Relaxed structures from a DFT study of La on Hf's site next to Si on Hf's site in HfSiO4 (I41/amd)

They can include metastable forms, forms that only their symmetry keeps from distorting, and reference structures, such as a clean host or a free molecule. Many lattices were held, and may come from another functional. Learned potentials proposed many of the starting structures, and made any amorphous part.

A supercell with the defect (28 Hf, 1 La, 120 O and 31 Si atoms, charge -2, net moment 1 μB), relaxed in HSE06:
180
Lattice="9.8718 3.2906 8.9562 3.2906 -9.8718 -8.9562 -3.2906 9.8718 -8.9562" pbc="T T T"
O 0.009 0.422 -16.791
Si 0.006 1.613 -15.692
O 1.235 -1.582 -15.229
O 1.226 1.592 -14.615
Hf 3.298 1.651 -14.187
O 3.308 -0.426 -13.766
O -0.008 3.646 -13.295
Si 3.282 -1.645 -12.69
Hf 0.008 1.61 -12.714
O 2.067 -4.936 -12.267
O 2.08 1.644 -12.292
O 4.499 1.68 -12.277
O 2.05 -1.662 -11.628
O 4.461 -1.642 -11.578
Si 3.285 -4.939 -11.196
Si 3.285 1.657 -11.199
La 0.012 4.95 -11.245
O 6.537 0.456 -10.799
O -0.01 2.66 -10.831
O 6.602 2.866 -10.775
O 0.002 0.292 -10.737
O 3.293 -6.148 -10.113
O 3.282 -3.725 -10.118
O 3.264 0.439 -10.126
O 3.294 2.86 -10.104
Hf 3.309 -8.234 -9.691
Hf 3.26 -1.642 -9.707
Si 0.003 1.525 -9.694
Si 6.58 1.647 -9.703
Hf 3.313 4.94 -9.686
O 1.194 -1.703 -9.284
O 5.377 4.932 -9.289
O 5.251 -1.623 -9.216
O -1.307 4.77 -9.171
O 1.257 4.939 -9.132
O 5.38 -4.929 -8.636
O 1.214 1.611 -8.611
O 5.36 1.64 -8.628
O 7.781 1.658 -8.616
O -1.192 8.314 -8.601
Hf 3.29 -4.937 -8.236
Si 6.549 -1.642 -8.229
Hf 3.295 1.645 -8.212
Si -0.021 4.897 -8.155
Si 6.586 4.931 -8.209
O 3.297 -7.018 -7.791
O 3.257 -2.861 -7.79
O 3.242 -0.417 -7.807
O 3.332 3.719 -7.784
O 3.329 6.157 -7.784
O 6.555 -2.85 -7.123
O 6.591 -0.432 -7.125
O -0.015 3.69 -7.082
O 6.562 3.722 -7.128
O -0.079 6.144 -7.12
O 6.58 6.145 -7.131
Hf 6.587 -4.915 -6.726
Si 3.278 -1.632 -6.729
Hf 0.011 1.62 -6.706
Hf 6.597 1.639 -6.724
Si 3.293 4.938 -6.71
Hf -0.02 8.239 -6.725
O 2.074 -4.948 -6.387
O 4.521 -4.93 -6.367
O 2.063 8.221 -6.351
O 4.511 1.645 -6.313
O 2.083 1.664 -6.303
O 8.628 1.706 -6.278
O 4.495 8.24 -6.265
O 2.063 -1.59 -5.653
O 4.505 -1.591 -5.665
O 2.057 4.917 -5.661
O 8.653 4.875 -5.665
O 8.652 -1.707 -5.626
O 4.501 4.954 -5.617
Si 3.288 -4.937 -5.313
Hf 6.584 -1.641 -5.243
Si 9.866 1.644 -5.24
Si 3.302 1.671 -5.231
Hf -0.024 4.93 -5.212
Hf 6.587 4.937 -5.234
Si 3.24 8.233 -5.218
O 6.613 -6.142 -4.826
O 6.621 -3.722 -4.824
O 0.008 0.429 -4.81
O 6.585 0.436 -4.811
O 0.005 2.852 -4.808
O 6.55 2.871 -4.802
O -0.001 7.012 -4.813
O 6.619 7.005 -4.833
O 3.273 -3.644 -4.344
O 9.856 0.41 -4.172
O 3.309 2.892 -4.159
O 3.131 6.984 -4.2
O 3.139 9.48 -4.196
O 9.909 -3.74 -4.143
O 3.299 0.464 -4.15
O 9.862 2.837 -4.129
Hf 9.861 -1.67 -3.753
Hf 3.281 -1.604 -3.759
Si 6.704 -4.934 -3.743
Si 0.021 1.646 -3.729
Si 6.578 1.65 -3.735
Hf 3.275 4.978 -3.734
Si 6.434 8.202 -3.729
O 7.789 -1.652 -3.318
O 1.21 -1.604 -3.346
O 5.366 -1.639 -3.335
O 1.2 4.917 -3.326
O 7.799 4.907 -3.339
O 5.373 5.008 -3.286
O 5.062 8.209 -2.974
O 7.928 -4.941 -2.689
O 7.786 1.642 -2.65
O 1.239 1.68 -2.663
O 5.57 -4.932 -2.609
O 5.371 1.663 -2.649
O 7.491 8.084 -2.486
Hf 9.863 1.591 -2.255
Hf 9.926 -4.947 -2.232
Si 6.571 -1.645 -2.243
Hf 3.298 1.704 -2.249
Si 6.609 4.934 -2.243
Hf 3.26 8.24 -2.186
O 3.261 -2.657 -1.878
O 9.865 -2.876 -1.828
O 9.846 -0.461 -1.838
O 3.306 -0.291 -1.8
O 3.319 3.748 -1.829
O 3.239 6.147 -1.85
O 6.588 -2.852 -1.151
O 6.568 -0.426 -1.165
O 6.579 3.738 -1.154
O 6.718 6.139 -1.113
O 6.65 10.388 -1.112
Si 9.855 -1.666 -0.75
Si 3.303 4.961 -0.751
Si 6.975 7.828 -0.809
Si 3.289 -1.518 -0.748
Hf 6.58 1.646 -0.746
O 4.37 8.194 -0.411
O 11.097 -4.929 -0.323
O 8.637 1.593 -0.317
O 2.089 1.695 -0.329
O 4.522 1.697 -0.321
O 8.65 -1.651 0.343
O 11.075 -1.656 0.313
O 4.509 -1.615 0.32
O 4.524 4.967 0.326
O 8.669 4.878 0.355
Si 3.302 1.674 0.748
Hf 6.585 11.444 0.7
Hf 6.57 -1.644 0.756
Si 9.857 1.613 0.754
Hf 6.595 4.934 0.793
O 6.57 0.431 1.159
O 6.599 2.855 1.16
O 6.615 6.982 1.189
O 6.596 9.57 1.386
O 9.863 0.41 1.846
O 3.32 0.457 1.825
O 9.862 2.835 1.825
O 3.291 2.882 1.83
Hf 9.872 -1.655 2.246
Si 6.584 1.642 2.242
Si 6.577 8.231 2.229
O 5.385 4.917 2.663
O 7.811 4.906 2.658
O 7.799 1.621 3.319
O 5.364 1.685 3.309
O 7.784 8.173 3.348
Si 6.604 4.917 3.743
Hf 9.876 1.628 3.75
O 9.951 -0.449 4.167
O 6.63 3.7 4.81
Hf 6.583 1.626 5.228
O 8.665 1.614 5.632
O 8.683 4.956 6.303
Si 9.885 1.656 6.728
O 9.864 2.937 7.728
